Calculated properties

With r²SCAN+rVV10, we obtain for the removal of one surface atom as AlI(g) on Al(100) surface carrying 3.1 adsorbed iodine atoms per nm², with no termination before adsorption (surface unit cell of 1.27 nm²) (remark: not checked against measurements; a rebuilt layer, which a real surface needn't reach; an upper bound) a removal energy (at the easiest site found, with any ligands taken from the surface) of 2.46 eV.

Calculations on the removal of one surface atom as NH3(g) on GaN(0001), with NH2 on three in four of the top Ga atoms and NH3 on the rest, after adsorbing 7.6 HF per nm² (1.05 nm² cell) with HSE06//r²SCAN+rVV10 (remark: not checked against measurements; an upper bound; the polar slab has an unscreened field) yield a removal energy (at the easiest site found, with any ligands taken from the surface) of 0.23 eV.

With RPBE//r²SCAN+rVV10, we obtain for the removal of one surface atom as GeHF(g) on Ge(110) terminated with 1 ML H (one per top Ge atom) and loaded with 0.7 HF/nm² (surface unit cell of 1.36 nm²) (remark: not checked against measurements; a rebuilt layer, which a real surface needn't reach; an upper bound) a removal energy (at the easiest site found, with any ligands taken from the surface) of 2.29 eV.

With RPBE//r²SCAN+rVV10, we obtain for the removal of one surface atom as SiCl3(g) on 4H-SiC(000-1), with one H on each top C atom, after adsorbing 3.1 HCl per nm² (0.98 nm² cell) (remark: not checked against measurements; a rebuilt layer, which a real surface needn't reach; an upper bound; on the hexagonally stacked one of this polytype's two terraces) a removal energy (at the easiest site found, with any ligands taken from the surface) of 2.41 eV.

With RPBE//r²SCAN+rVV10, we obtain for the removal of one surface atom as SrF2(g) on initially bare tetragonal SrTiO3(001), SrO-ended, after replacing 5.0 O per nm² by 2 F each (1.21 nm² cell) (remark: not checked against measurements; a rebuilt layer, which a real surface needn't reach; an upper bound) a removal energy (at the easiest site found, with any ligands taken from the surface) of 3.48 eV.

With r²SCAN+rVV10, we obtain for the removal of one surface atom as SiCl2(g) on initially bare Si(111), with adatoms and rest atoms (2×2), after adsorbing 1.3 Cl per nm² (1.53 nm² cell) (remark: not checked against measurements; an upper bound) a removal energy (at the easiest site found, with any ligands taken from the surface) of 4.22 eV.

Calculations on the removal of one surface atom as RhF(g) on Rh(111) surface carrying 8.0 adsorbed fluorine atoms per nm², with no termination before adsorption (surface unit cell of 0.75 nm²) with rev-vdW-DF2//r²SCAN+rVV10 (remark: not checked against measurements; an upper bound; r2SCAN+rVV10's magnetism here may be an artefact) yield a removal energy (at the easiest site found, with any ligands taken from the surface) of 5.81 eV.

With r²SCAN+rVV10, we obtain for the removal of one surface atom as NbO2(g) on Nb(110) surface carrying 4.3 adsorbed oxygen atoms per nm², with no termination before adsorption (surface unit cell of 0.92 nm²) (remark: not checked against measurements; an upper bound) a removal energy (at the easiest site found, with any ligands taken from the surface) of 9.62 eV.

Calculations on the removal of one surface atom as AlCl3(g) on AlN(0001), with NH2 on three in four of the top Al atoms and NH3 on the rest, after adsorbing 8.0 HCl per nm² (1.00 nm² cell) with HSE06//r²SCAN+rVV10 (remark: not checked against measurements; an upper bound; the polar slab has an unscreened field) yield a removal energy (at the easiest site found, with any ligands taken from the surface) of 5.68 eV.

With RPBE//r²SCAN+rVV10, we obtain for the removal of one surface atom as IrF4(g) on Ir(111), with a quarter layer of O in fcc hollows (2×2), after adsorbing 23.6 F per nm² (1.02 nm² cell) (remark: not checked against measurements; a rebuilt layer, which a real surface needn't reach; an upper bound) a removal energy (at the easiest site found, with any ligands taken from the surface) of -0.44 eV.

Calculations on the removal of one surface atom as ZrBr4(g) on rearranged form of bare monoclinic ZrO2(001), after adsorbing 5.6 HBr per nm² (1.07 nm² cell) with RPBE//r²SCAN+rVV10 (remark: not checked against measurements; a rebuilt layer, which a real surface needn't reach; an upper bound) yield a removal energy (at the easiest site found, with any ligands taken from the surface) of -0.36 eV.

With r²SCAN+rVV10, we obtain for the removal of one surface atom as H2O(g) on anatase TiO₂(001) with 5.5 HCl per nm² adsorbed on the clean surface (surface unit cell of 1.28 nm²) (remark: not checked against measurements; a rebuilt layer, which a real surface needn't reach; an upper bound; the starting surface has a lower form) a removal energy (at the easiest site found, with any ligands taken from the surface) of 1.05 eV.

With rev-vdW-DF2//r²SCAN+rVV10, we obtain for the removal of one surface atom as CoCl3(g) on initially bare CoSi2(111), ending in a Si-Co-Si trilayer, after adsorbing 16.4 Cl per nm² (1.10 nm² cell) (remark: not checked against measurements; a rebuilt layer, which a real surface needn't reach; an upper bound; r2SCAN+rVV10's magnetism here may be an artefact) a removal energy (at the easiest site found, with any ligands taken from the surface) of 3.06 eV.

With r²SCAN+rVV10, we obtain for the removal of one surface atom as ZrI(g) on I-adsorbed ZrN(100) (θ = 9.5 I/nm², initially adsorbate-free surface) (surface unit cell of 0.84 nm²) (remark: not checked against measurements; an upper bound) a removal energy (at the easiest site found, with any ligands taken from the surface) of 6.90 eV.

With r²SCAN+rVV10, we obtain for the removal of one surface atom as InCl3(g) on Cl-adsorbed In₀.₅Ga₀.₅As(110) (θ = 12.3 Cl/nm², initially adsorbate-free surface) (surface unit cell of 1.46 nm²) (remark: not checked against measurements; a rebuilt layer, which a real surface needn't reach; an upper bound; the alloy is an ordered stand-in) a removal energy (at the easiest site found, with any ligands taken from the surface) of 3.00 eV.

Calculations on the removal of one surface atom as AgO(g) on Ag(111) surface carrying 3.5 adsorbed oxygen atoms per nm², with no termination before adsorption (surface unit cell of 0.86 nm²) with r²SCAN+rVV10 (remark: not checked against measurements; an upper bound) yield a removal energy (at the easiest site found, with any ligands taken from the surface) of 4.65 eV.

Calculations on the removal of one surface atom as CH2(g) on diamond(100)-(2×1) with one H per dimer atom, HCl coverage 4.0 nm⁻² (surface unit cell of 1.01 nm²) with RPBE//r²SCAN+rVV10 (remark: not checked against measurements; a rebuilt layer, which a real surface needn't reach; an upper bound) yield a removal energy (at the easiest site found, with any ligands taken from the surface) of 5.13 eV.

With r²SCAN+rVV10, we obtain for the removal of one surface atom as TaCl5(g) on rearranged OH-terminated amorphous Ta₂O₅ after adsorption of 6.3 HCl/nm² (surface unit cell of 1.27 nm²) (remark: not checked against measurements; a rebuilt layer, which a real surface needn't reach; an upper bound; one patch of a glass that a learned potential made; the starting surface has a lower form) a removal energy (at the easiest site found, with any ligands taken from the surface) of 3.80 eV.

Calculations on the removal of one surface atom as SiCl4(g) on α-quartz SiO₂(0001) after exchange of 2.8 O/nm² for Cl at a Cl:O ratio of 2:1, starting from the bare siloxane termination (surface unit cell of 1.44 nm²) with RPBE//r²SCAN+rVV10 (remark: not checked against measurements; a rebuilt layer, which a real surface needn't reach; an upper bound) yield a removal energy (at the easiest site found, with any ligands taken from the surface) of 7.08 eV.

Calculations on the removal of one surface atom as NH3(g) on Si₃N₄(101̄0) (β phase, clean surface + 6.8 adsorbed HBr per nm²) (surface unit cell of 1.32 nm²) with rev-vdW-DF2//r²SCAN+rVV10 (remark: not checked against measurements; a rebuilt layer, which a real surface needn't reach; an upper bound) yield a removal energy (at the easiest site found, with any ligands taken from the surface) of 5.25 eV.